Computed values

formula, space group, system, method, remark, net magnetization [Bohr magnetons per atom]
Ti3Rh6FeCo2, #12, -, BLYP, not the ground state, 0.2
(100)-oriented Ni4Cu3 surface, #139, d_slab = 3.7 Å, r²SCAN, -, 0.5
(001)-oriented TaTi2O6 surface, #136, d_slab = 8.9 Å, PBEsol, -, 0.1
URu2Si2, #139, -, PBEsol, not the ground state, 0.3
Ti2VSe6, #12, -, r2SCAN+D3(BJ), -, 0.1
(110)-oriented Ti3Co2Al surface, #123, d_slab = 4.0 Å, PBEsol, -, 0.0
CoPt3Cu2, Pmm2, "(110) surface, 4.3 Å film", PBEsol, -, 0.5
(110)-oriented V5MnFe4 surface, #123, d_slab = 6.0 Å, r²SCAN, doubtful, 0.2